First-principles data

With PBE, we obtain for FeCo2Pd [No. 99] (biaxial ε∥ = +2.4%, (110) plane) a volume of 12.6 Å³/atom.
Calculations on Sr2RuSnO6 [No. 87] (under uniaxial strain of +4.5% in the [110] direction) with PBE yield a net magnetic moment of 0.20 μB/atom.
Measurements on unstrained MnNiGe (MnNiGe type, hexagonal, P63/mmc) find a = 4.066, c = 5.391 Å. With PBE, we obtain for hexagonal MnNiGe (under uniaxial strain of -1.5% in the [1-100] direction) a lattice constant a of 4.046 Å, a lattice constant c of 5.274 Å, a density of 8.188 g/cm³, a mean distance to the nearest neighbour of 2.436 Å, a shortest distance from Ge to its first shell of neighbours of 2.336 Å and a longest distance from Ge to its first shell of neighbours of 2.708 Å.
With PBEsol, we obtain for GeSn3O8 [No. 12] a volume of 11.5 Å³/atom.
Calculations on Ti6FeTeS [No. 174] with LAK (remark: doubtful: it includes the strain energy of another functional's geometry) yield a formation energy of -0.41 eV/atom.
With PBE, we obtain for a sheet of HfZrS2Se2 (-0.75% biaxial strain in its plane) an energy relative to the unstrained cell of 1.238 meV/atom and a mean in-plane stress, positive in tension of -0.663 N/m.
Calculations on half-Heusler LiZnAs [F-43m] with SevenNet-l3i5 (machine-learned potential) yield a longitudinal speed of sound in a polycrystal of 4.526 km/s, a transverse speed of sound in a polycrystal of 2.588 km/s and an elastic Debye temperature of 327.8 K.
With MACE-MPA-0 (machine-learned potential), we obtain for MgMn2O4 [Fddd] (remark: doubtful; without LO-TO splitting) a highest zone-center phonon frequency of 598 cm-1.